DFT results

| Formula | Case | Functional | ΔZPE‡ (transition state minus adsorbed state) [eV] | Difference in zero-point energy between the transition state and the separated reactants [eV] | Change in zero-point energy on adsorption, before reaction [eV] | Difference in zero-point energy between the separated products and the separated reactants (products minus reactants) [eV] |
|---|---|---|---|---|---|---|
| otherwise adsorbate-free InSb(110) surface | reaction AsH3(g) + Cl* → AsH2* + HCl(g) (exchange with a surface group; the molecule's H atom bonds to the surface group's Cl atom, and the rest of the molecule stays on the surface) at a surface In atom, a neighbouring Sb bears H, 1.80 nm² cell | r²SCAN+rVV10 | -0.12 | -0.07 | 0.05 | -0.02 |